Crystal  Case  Functional  Remark  Result
F-43m SiGe host with phosphorus incorporated at 3.7% of the germanium lattice positions (8.7×10²⁰ cm⁻³)  ordered alloy, periodically repeated neutral dopants, lattice constants fixed at the undoped r2SCAN values, no SOC  TASK on r2SCAN geometries  the same calculation in HSE06 missed its lab check; the Fermi level is uncertain  Fermi level position above the VBM 1.320 eV
F-43m SiGe host with phosphorus incorporated at 1.56% of the silicon lattice positions (3.7×10²⁰ cm⁻³)  ordered alloy, periodically repeated neutral dopants, lattice constants fixed at the undoped r2SCAN values, no SOC  r2SCAN  the same calculation in HSE06 missed its lab check  Fermi level position above the VBM 0.898 eV; m*_e,opt 0.346 m₀; unscreened plasma frequency 1.21 eV
P6_3mc ZnO with a substitutional Al_Zn concentration of 8.8×10²⁰ cm⁻³ (2.08% of Zn sites)  neutral dopants in a periodic supercell, undoped r2SCAN lattice parameters, without SOC  TASK on r2SCAN geometries  the same calculation in HSE06 missed its lab check  Fermi level position above the VBM 3.016 eV; blue shift of the absorption edge 1.068 eV; m*_e,opt 0.433 m₀; unscreened plasma frequency 1.68 eV
P6_3mc GaN with a substitutional Sn_Ga concentration of 6.1×10²⁰ cm⁻³ (1.39% of Ga sites)  neutral dopants in a periodic supercell, undoped r2SCAN lattice parameters, without SOC  r2SCAN  the same calculation in HSE06 missed its lab check  Fermi level position above the VBM 3.182 eV; blue shift of the absorption edge 0.976 eV; m*_e,opt 0.390 m₀; unscreened plasma frequency 1.47 eV
hexagonal SiC (4H, P6₃mc) containing 7.6×10²⁰ P atoms/cm³ in place of 1.56% of the C atoms  periodic neutral impurity centers of 3m symmetry, hexagonal site with a first shell of 4 Si, pristine r2SCAN lattice vectors, non-SOC calculation  HSE06 on r2SCAN geometries  this method missed its lab check; another form is close in energy, and other methods may prefer it  Fermi level position above the VBM 3.340 eV; m*_e,opt 0.410 m₀; unscreened plasma frequency 1.59 eV
P-4m2 phase of Si₃Ge with arsenic substituted for 2.08% of its silicon atoms (7.5×10²⁰ dopants per cm³)  ordered alloy, periodic array of neutral dopants, site beside 2 Si and 2 Ge, at the undoped r2SCAN lattice, site symmetry mm2, no spin-orbit coupling  HSE06 on r2SCAN geometries  this method missed its lab check; another form is close in energy, and other methods may prefer it; the sampled k-points may miss some valleys  Fermi level position above the VBM 1.265 eV; m*_e,opt 0.436 m₀; unscreened plasma frequency 1.54 eV
3C-SiC (F-43m) with N on 3.7% of the C sites (1.8×10²¹ cm⁻³)  periodic array of neutral dopants, at the undoped r2SCAN lattice, no spin-orbit coupling  r2SCAN  the same calculation in HSE06 missed its lab check  Fermi level position above the VBM 2.404 eV; m*_e,opt 0.385 m₀; unscreened plasma frequency 2.53 eV
heavily Cl-doped In₂O₃ (Ia-3) with 2.08% substitution on the O sublattice (9.5×10²⁰ cm⁻³)  neutral dopants in a periodic supercell, undoped r2SCAN lattice parameters, without SOC  HSE06 on r2SCAN geometries  this method missed its lab check  Fermi level position above the VBM 3.731 eV; blue shift of the absorption edge 1.157 eV; m*_e,opt 0.371 m₀; unscreened plasma frequency 1.88 eV
SnO₂ (P42/mnm) doped on the Sn site at an atomic ratio Ta/(Ta + Sn) = 3.12% (8.6×10²⁰ cm⁻³)  neutral dopants in a periodic supercell, undoped r2SCAN lattice parameters, without SOC  r2SCAN  the same calculation in HSE06 missed its lab check; the Fermi level is uncertain  Fermi level position above the VBM 2.948 eV; blue shift of the absorption edge 1.325 eV
InGaZnO4 (R3m) with Hf on 4% of the Ga sites (4.9×10²⁰ cm⁻³)  crystal with Ga and Zn in separate layers, periodic array of neutral dopants, at the undoped r2SCAN lattice, no spin-orbit coupling  LAK on r2SCAN geometries  the same calculation in HSE06 missed its lab check  Fermi level position above the VBM 2.761 eV; blue shift of the absorption edge 0.786 eV; m*_e,opt 0.364 m₀; unscreened plasma frequency 1.36 eV
Zr-doped InGaZnO₄ (R3m, 6.25% of Ga sites, 7.7×10²⁰ cm⁻³)  periodically doped crystal, Ga and Zn segregated by layer, neutral dopants, cell held at the pristine r2SCAN size and shape, no spin-orbit interaction  TASK on r2SCAN geometries  the same calculation in HSE06 missed its lab check  Fermi level position above the VBM 3.607 eV; blue shift of the absorption edge 0.939 eV; m*_e,opt 0.407 m₀; unscreened plasma frequency 1.61 eV
hexagonal SiC (4H, P6₃mc) with 1.0×10²¹ P atoms/cm³ occupying 2.08% of the C positions  periodic neutral impurity centers of 3m symmetry, hexagonal site with a first shell of 4 Si, pristine r2SCAN lattice vectors, non-SOC calculation  LAK on r2SCAN geometries  the same calculation in HSE06 missed its lab check; another form is close in energy, and other methods may prefer it  Fermi level position above the VBM 3.194 eV; m*_e,opt 0.458 m₀; unscreened plasma frequency 1.74 eV
P6_3mc ZnO with a substitutional Ge_Zn concentration of 5.9×10²⁰ cm⁻³ (1.39% of Zn sites)  neutral dopants in a periodic supercell, undoped r2SCAN lattice parameters, without SOC  r2SCAN  the same calculation in HSE06 missed its lab check  Fermi level position above the VBM 2.365 eV; blue shift of the absorption edge 1.270 eV; m*_e,opt 0.472 m₀; unscreened plasma frequency 1.85 eV
SiGe (F-43m) with a substitutional phosphorus concentration of 1.5×10²¹ cm⁻³ (6.25% of the germanium sublattice)  ordered alloy, periodically repeated neutral dopants, lattice constants fixed at the undoped r2SCAN values, no SOC  HSE06 on r2SCAN geometries  this method missed its lab check; the sampled k-points may miss some valleys  Fermi level position above the VBM 1.427 eV; m*_e,opt 0.383 m₀; unscreened plasma frequency 2.30 eV
heavily phosphorus-doped 3C-SiC (F-43m, doping concentration 1.5×10²¹ cm⁻³, 3.12% Si-site substitution)  neutral dopants in a periodic supercell, undoped r2SCAN lattice parameters, without SOC  LAK on r2SCAN geometries  the same calculation in HSE06 missed its lab check  Fermi level position above the VBM 2.701 eV; m*_e,opt 0.383 m₀; unscreened plasma frequency 2.33 eV
hexagonal ZnO (P63mc) with H substituting for 6.25% of the O atoms (2.6×10²¹ cm⁻³)  ordered doping, neutral 3m-symmetry centers, lattice parameters constrained to undoped r2SCAN values, excluding spin-orbit coupling  HSE06 on r2SCAN geometries  this method missed its lab check; another form is close in energy, and other methods may prefer it; the Fermi level is uncertain  Fermi level position above the VBM 3.934 eV; blue shift of the absorption edge 1.658 eV
In2O3 (Ia-3) with Ge on 6.25% of the In sites (1.9×10²¹ cm⁻³)  periodic array of neutral dopants, site beside 6 O, at the undoped r2SCAN lattice, site symmetry -3, no spin-orbit coupling  TASK on r2SCAN geometries  the same calculation in HSE06 missed its lab check; another form is close in energy, and other methods may prefer it  Fermi level position above the VBM 4.059 eV; blue shift of the absorption edge 1.424 eV; m*_e,opt 0.461 m₀; unscreened plasma frequency 2.39 eV
3C-SiC (F-43m) with Bi on 1.56% of the Si sites (7.6×10²⁰ cm⁻³)  periodic array of neutral dopants, at the undoped r2SCAN lattice, no spin-orbit coupling  LAK on r2SCAN geometries  the same calculation in HSE06 missed its lab check  Fermi level position above the VBM 2.522 eV; m*_e,opt 0.355 m₀; unscreened plasma frequency 1.71 eV
Ge (Fd-3m) with As on 0.781% of the Ge sites (3.4×10²⁰ cm⁻³)  periodic array of neutral dopants, at the undoped r2SCAN lattice, no spin-orbit coupling, conduction band edge taken at L  TASK on r2SCAN geometries  the same calculation in HSE06 missed its lab check; the Fermi level is uncertain; the sampled k-points may miss some valleys  Fermi level position above the VBM 1.036 eV; blue shift of the absorption edge 0.350 eV
P6_3mc GaN with a substitutional Se_N concentration of 6.1×10²⁰ cm⁻³ (1.39% of N sites)  neutral dopants in a periodic supercell, undoped r2SCAN lattice parameters, without SOC  TASK on r2SCAN geometries  the same calculation in HSE06 missed its lab check  Fermi level position above the VBM 3.899 eV; blue shift of the absorption edge 1.044 eV; m*_e,opt 0.365 m₀; unscreened plasma frequency 1.52 eV
ZnO (P63mc) with Si on 2.08% of the Zn sites (8.8×10²⁰ cm⁻³)  periodic array of neutral dopants, at the undoped r2SCAN lattice, no spin-orbit coupling  LAK on r2SCAN geometries  the same calculation in HSE06 missed its lab check  Fermi level position above the VBM 2.828 eV; blue shift of the absorption edge 1.544 eV; m*_e,opt 0.526 m₀; unscreened plasma frequency 2.15 eV
GaN (P63mc) with Te on 1.39% of the N sites (6.1×10²⁰ cm⁻³)  periodic array of neutral dopants, at the undoped r2SCAN lattice, no spin-orbit coupling  LAK on r2SCAN geometries  the same calculation in HSE06 missed its lab check  Fermi level position above the VBM 3.554 eV; blue shift of the absorption edge 0.976 eV; m*_e,opt 0.378 m₀; unscreened plasma frequency 1.49 eV
hexagonal ZnO (P63mc) with In substituting for 6.25% of the Zn atoms (2.6×10²¹ cm⁻³)  neutral dopants in a periodic supercell, undoped r2SCAN lattice parameters, without SOC  HSE06 on r2SCAN geometries  this method missed its lab check; the Fermi level is uncertain  Fermi level position above the VBM 3.757 eV; blue shift of the absorption edge 1.482 eV
β-Ga₂O₃:Zr (C2/m) with [Zr] = 3.2×10²¹ cm⁻³ (8.33% of the Ga sites)  ordered array of neutral impurities, 6 nearest-neighbor O, pure host's r2SCAN lattice, spin-orbit coupling neglected  r2SCAN  the same calculation in HSE06 missed its lab check; the Fermi level is uncertain  Fermi level position above the VBM 4.914 eV; blue shift of the absorption edge 1.964 eV